Q: What does optB88-vdW on rev-vdW-DF2 geometries give for an ordered monolayer of the thiol C12H26S (R-SH → RS* + ½ H2, R = dodecyl) on bare Au(111) surface (molecular coverage 5.49 nm⁻², 2 per periodic cell) (remark: not checked against measurements; noisy by about 0.05 eV; without the herringbone reconstruction)?
A: The bare-surface work function Φ0 is 5.49 eV.

Q: What does r2SCAN+rVV10 on rev-vdW-DF2 geometries give for an ordered monolayer of the thiol C4H10S (R-SH → RS* + ½ H2, R = butyl) on bare Ag(111) surface (molecular coverage 3.97 nm⁻², 2 per periodic cell) (remark: not checked against measurements)?
A: The bare-surface work function Φ0 is 4.55 eV.

Q: What does optB88-vdW on rev-vdW-DF2 geometries give for an ordered monolayer of the sulfonic acid C12H26O3S (R-SO3H → RSO3* + ½ H2, R = dodecyl) on bare W(110) (3.54 molecules per nm², 1 per cell) (remark: not checked against measurements; noisy by about 0.05 eV)?
A: The bare-surface work function Φ0 is 5.06 eV.

Task: estimate the optB88-vdW on rev-vdW-DF2 geometries result for an ordered monolayer of the amine C8H19N (R-NH2 → RNH2*, R = octyl) on bare Cu(100) (3.94 molecules per nm², 1 per cell) (remark: not checked against measurements; noisy by about 0.05 eV).
Answer: bare-surface work function Φ0 4.82 eV

Q: What does rev-vdW-DF2 give for an ordered monolayer of the carboxylic acid C11H5F17O2 (R-COOH → RCOO* + ½ H2, R = 1H,1H,2H,2H-perfluorodecyl) on bare Mo(110) (2.86 molecules per nm², 1 per cell) (remark: not checked against measurements)?
A: The bare-surface work function Φ0 is 4.85 eV.

Q: What does optB88-vdW on rev-vdW-DF2 geometries give for an ordered monolayer of the phosphonic acid C12H27O3P (R-PO(OH)2 → RPO3* + H2, R = dodecyl) on bare Ru(0001) (4.54 molecules per nm², 2 per cell) (remark: not checked against measurements; noisy by about 0.05 eV)?
A: The bare-surface work function Φ0 is 5.32 eV.

Task: estimate the BEEF-vdW on rev-vdW-DF2 geometries result for an ordered monolayer of the phosphonic acid C6H7O3P (R-PO(OH)2 → RPO3H* + ½ H2, R = phenyl) on bare Ta(110) (5.21 molecules per nm², 2 per cell) (remark: not checked against measurements).
Answer: bare-surface work function Φ0 5.01 eV

Q: What does rev-vdW-DF2 give for an ordered monolayer of the thiol C4H10S (R-SH → RS* + ½ H2, R = butyl) on bare Ir(111) (3.93 molecules per nm², 1 per cell) (remark: not checked against measurements)?
A: The bare-surface work function Φ0 is 5.77 eV.